DFT results

formula; symmetry; system; theory; remark; result
Ge(100)-(2×1), with one H on each dimer atom; -; band of the antisymmetric C-H stretch of CH3 bonded to C (2 modes per cell) at the reacting site after the step Ge-H* + Hf(NEtMe)4 → Ge-NEtMe* + HfH(NEtMe)3, 1.3 nm² cell; r²SCAN+rVV10; the product may have lower forms; "minimum harmonic wavenumber among the band's modes 3097 1/cm; harmonic wavenumber of the highest mode in the band 3103 1/cm"
a-GaZnO (Ga:Zn = 1:5); -; "Zn atom (bonded to 4 O; 3.47 Å from the defect) at an O vacancy holding two H (charge 0; as two H on metals; the missing O was bonded to 1 Ga and 3 Zn; nearest metals Ga at 1.6 Å, Zn at 2.1 Å, Zn at 2.2 Å, Zn at 3.0 Å and Zn at 3.5 Å)"; r2SCAN; "such values missed their lab check; a learned potential made the glass; includes a lasting rearrangement of the glass; the sign means little, as η is near 1"; "C_Q (e²qQ/h) of ⁶⁷Zn -9.3 MHz; EFG tensor asymmetry 1"
α-Al2O3; R-3c, No. 167; N–C defect pair (N_O–C_O), charge +2, C1 symmetry, local vibrational mode: the 2nd highest of 2; HSE06 at r²SCAN's lattice; "its lab check passed, but had no case like this; may lie within the host's longitudinal optical band"; harmonic frequency 925 1/cm
gaseous Fe(CO)3(PF3); -; name: tricarbonyl(trifluorophosphine)iron; B2GP-PLYP-D3(BJ)//ωB97X-D3(BJ); "not checked against measurements; the double hybrid and the other functionals disagree; a ground state's spin is unsure; spin-contaminated"; vertical electron affinity (VEA) 0.70 eV
parallel bilayer of CdI2-type ZnBr2 on ZrSe2 sliding from AbC AbC to AbC BcA stacking; -; stacking listed bottom to top, anions in uppercase, layers strained to a common in-plane lattice constant; optB86b-vdW; not checked against measurements; "in-plane lattice parameter a 3.751 angstrom; change in the electrostatic potential discontinuity, top-side minus bottom-side vacuum -53.7 mV; switchable vertical polarization in 2D (half the absolute difference in areal dipole density between the two states) 0.238 pC/m"
Pt(111)/wz-AlN(0001)/Pt(111) heterostructure under short-circuit conditions; -; 8 cation planes thick, fcc Pt strained to fit the film, abrupt single-domain model, with 1 N added for each outermost cation at its top interface, polarized toward the top interface; RPBE on r²SCAN+rVV10 geometries; "not checked against measurements; an electrode reconstructed; an electrode reconstructed in the reference capacitor; includes any change in the interface's reconstruction"; ΔE vs. the stoichiometric interface (ref. N2, 0 K, uncorrected) 1.60 eV per N added
InP; -; In antisite on the P site (In_P), charge +3, spin 1/2, about Cs symmetry, nucleus: In with 4 P at 2.54 to 2.61 Å, 5.8 Å from the atom with the most spin, mean of 2 alike; r²SCAN on HSE06 geometries; "this charge is never the stable one; the isotropic part lacks core polarization; in a test radical the isotropic part was over 25% off the all-electron value"; "isotropic hyperfine coupling constant a_iso for ¹¹⁵In 57.9 MHz; axial component of the ¹¹⁵In hyperfine tensor, (A∥ − a_iso)/2 9.26 MHz"
monoclinic HfO2; P21/c; C on O's site next to Ca on Hf's site, charge -1, spin 1/2, on the O site with 3 Hf at a mean 2.08 Å, about C1 symmetry, nucleus: O with 4 Hf at 2.11 to 2.23 Å, 2.69 Å from the atom with the most spin; r²SCAN on HSE06 geometries; in a test radical the isotropic part was over 25% off the all-electron value; "¹⁷O hyperfine coupling (Axx + Ayy + Azz)/3 -6.84 MHz; axial component of the ¹⁷O hyperfine tensor, (A∥ − A_iso)/2 -2.15 MHz"
AlN; -; Mg–Ge defect pair (Mg_Al–Ge_Al), lowest-energy configuration for each charge state; r2SCAN; "the pair may not be bound; not checked against measurements"; "lowest eigenvalue of the elastic dipole tensor in charge state -2, with the Fermi level at the VBM (positive for lattice expansion) 12.8 eV; second-largest principal value of the elastic dipole tensor Pij at q = -2 with the Fermi level at the valence band edge (positive sign for expansion) 22.2 eV; largest elastic dipole eigenvalue at charge -2, Fermi energy at the valence-band maximum (positive if the lattice expands) 23.1 eV"
SiO2(101) (α-cristobalite, 4.9 single silanols/nm²); -; "band of the O-H stretch of weakly hydrogen-bonded OH bonded to Si (the higher in wavenumber of 2 such; 2 modes per cell) at the reacting site before the step Hf-O-H* + ZrCl4 → Hf-O-ZrCl3* + HCl (earlier: HfCl4 binds at O-H and loses Cl as HCl, then H2O replaces the grafted group's Cl with OH, releasing HCl (three times)), simulation cell of 1.6 nm²"; rev-vdW-DF2; not checked against measurements; integrated IR absorption intensity per cell, polarised along the surface normal 16 km/mol
β-Si3N4; -; Si–Hf defect pair (Si_N–Hf_Si), charge -2, spin 1/2, on the N site with 3 Si at a mean 1.74 Å, about C1 symmetry, nucleus: Si with 1 N at 2.21 Å and 2 Si at 2.39 to 2.46 Å, part of the defect and with the most spin; r²SCAN on HSE06 geometries; the isotropic part lacks core polarization; "A_iso(²⁹Si) -22.2 MHz; b(²⁹Si) (A∥ = a + 2b) -51.0 MHz"
amorphous In-Zn oxide (In:Zn = 5:1); -; "In atom (bonded to 5 O; to 6 O without the defect; 3.64 Å from the defect) at interstitial H (charge -1; as a hydroxyl; nearest metals In at 2.6 Å, In at 2.7 Å, In at 2.7 Å, In at 3.0 Å and In at 3.1 Å)"; HSE06 on r²SCAN geometries; "such values missed their lab check, which had only other elements; a learned potential made the glass; it may ionize in a larger cell; metals trap two of the electrons, and in HSE06 such forms are almost never as stable as charge +1; includes a lasting rearrangement of the glass"; ¹¹⁵In quadrupolar coupling constant C_Q 201 MHz
amorphous In-Ga-Zn oxide (In:Ga:Zn = 5:1:3); -; "O atom (bonded to 4 In and 1 Zn; 3.61 Å from the defect) at interstitial H (charge -1; as a hydroxyl; nearest metals Ga at 2.3 Å, Zn at 2.4 Å, In at 2.7 Å, Zn at 2.8 Å and In at 2.9 Å)"; HSE06 on r²SCAN geometries; "such values missed their lab check; a learned potential made the glass; it may ionize in a larger cell; metals trap two of the electrons, and in HSE06 such forms are almost never as stable as charge +1; includes a lasting rearrangement of the glass"; oxygen-17 quadrupolar coupling C_Q -1.47 MHz
a 5-atom Fe cluster on Si(111), with one CH3 on each top Si atom; -; lowest heaped or upright form; r²SCAN+rVV10; "may include a change of the surface itself; an atom lies within the surface; the lowest form lies wholly beneath the top layer"; "shortest Fe-Fe distance in the cluster 2.22 angstrom; closest contact with a surface H atom 1.87 angstrom; net Bader charge of the cluster 0.02 e; μ_spin(cluster), Hirshfeld 12.0 Bohr magnetons; adhesion energy of the cluster to the support, without cluster relaxation energy (positive = attractive) 4.47 eV"
HfZrO4; Pc; C on O's site next to Y on Zr's site, polar orthorhombic phase, Hf and Zr in alternate (001) planes, charge 0, spin 1/2, on the O site with 2 Hf and 1 Zr at a mean 2.11 Å, about C1 symmetry, nucleus: O with 1 C at 1.42 Å, 2 Hf at 2.10 to 2.88 Å and 1 Zr at 2.19 Å, 1.42 Å from the atom with the most spin; r²SCAN on HSE06 geometries; "this charge is never the stable one; in a test radical the isotropic part was over 25% off the all-electron value"; "¹⁷O hyperfine coupling (Axx + Ayy + Azz)/3 -26.6 MHz; axial component of the ¹⁷O hyperfine tensor, (A∥ − A_iso)/2 -21.8 MHz"
TaC; Fm-3m; free-standing 2.23 nm thick (100) film, 10 atomic layers, 300 K, current along [011]; RPBE on rescaled r²SCAN geometries; not checked against measurements; "width-normalized ballistic conductance at ΔEF = -0.2 eV 26.9 G₀/nm; width-normalized ballistic conductance at ΔEF = -0.1 eV 27.8 G₀/nm; width-normalized ballistic conductance at ΔEF = +0.1 eV 30.1 G₀/nm; width-normalized ballistic conductance at ΔEF = +0.2 eV 34.2 G₀/nm"